Computed values

We ran r2SCAN+rVV10 on Bi3S5 (space group P-1) and found that its ΔE_f is -0.41 eV per atom.